Calculated properties

tetragonal Sr2BaAl in P4mm, #99 / HISS / elastic stiffness c13: 10.70 GPa / elastic stiffness c33: 21.15 GPa / elastic stiffness c44: 13.39 GPa / Poisson's ratio (Voigt–Reuss–Hill average): 0.204 / polycrystalline longitudinal sound velocity: 3.178 km/s / transverse wave speed cT in a polycrystalline solid: 1.938 km/s
tetragonal VRuCu2 in P4/mmm, #123 / HISS / elastic stiffness c13: 136.8 GPa / elastic stiffness c33: 288.5 GPa / elastic stiffness c44: 108.6 GPa / Poisson's ratio (Voigt–Reuss–Hill average): 0.354
Sc2ZrGa in P4/mmm / HSEsol / elastic stiffness c13: 69.67 GPa / elastic stiffness c33: 113.2 GPa / elastic stiffness c44: 89.68 GPa / Poisson's ratio (Voigt–Reuss–Hill average): 0.230 / polycrystalline longitudinal sound velocity: 5.647 km/s / transverse wave speed cT in a polycrystalline solid: 3.343 km/s
tetragonal YGaN2 in P-4m2, #115 / AM05 / elastic stiffness c13: 112.8 GPa / elastic stiffness c33: 164.9 GPa / elastic stiffness c44: 26.55 GPa / Poisson's ratio (Voigt–Reuss–Hill average): 0.386 / polycrystalline longitudinal sound velocity: 5.726 km/s / transverse wave speed cT in a polycrystalline solid: 2.463 km/s
tetragonal HfTi2Au in P4/mmm, #123 / hybrid DFT (HSE06) / elastic stiffness c13: 103.2 GPa / elastic stiffness c33: 175.0 GPa / elastic stiffness c44: 97.64 GPa / Poisson's ratio (Voigt–Reuss–Hill average): 0.277 / polycrystalline longitudinal sound velocity: 4.568 km/s / transverse wave speed cT in a polycrystalline solid: 2.538 km/s
rhombohedral Al5AsSb4 in R3m, #160 / DFT (PBEsol) / elastic stiffness c13: 30.97 GPa / elastic stiffness c33: 109.0 GPa / elastic stiffness c44: 26.55 GPa / Poisson's ratio (Voigt–Reuss–Hill average): 0.273 / hardness (Vickers, empirical estimate): 4.538 GPa / polycrystalline longitudinal sound velocity: 4.829 km/s
rhombohedral MnZnSn2O6 in R3, #146 / DFT (PBEsol) / elastic stiffness c13: 99.98 GPa / elastic stiffness c33: 196.3 GPa / elastic stiffness c44: 26.23 GPa / maximum local spin moment: 4.180 Bohr magnetons / Poisson's ratio (Voigt–Reuss–Hill average): 0.378 / polycrystalline longitudinal sound velocity: 5.743 km/s
In2GaAl2P5 in R3m / DFT (PBEsol) / elastic stiffness c13: 42.38 GPa / elastic stiffness c33: 150.9 GPa / elastic stiffness c44: 35.32 GPa / Poisson's ratio (Voigt–Reuss–Hill average): 0.278 / hardness (Vickers, empirical estimate): 6.060 GPa / polycrystalline longitudinal sound velocity: 5.872 km/s